Simulation summary

Calculations on a neutral Au-on-Zr antisite in Zr3Pt2AuAl3 (P31m) (54-atom cell, from the pure elements) with r²SCAN+SOC (remark: doubtful: it includes the strain energy of another functional's geometry) yield a formation energy of 1.83 eV. With BLYP, we obtain for Ti$_{Rh}$ (q = 0) in YTi$_{2}$Rh$_{2}$ (I4/mmm) (25-atom supercell, referenced to the pure elements) (remark: doubtful: it includes the strain energy of another functional's geometry) a formation energy of 2.80 eV.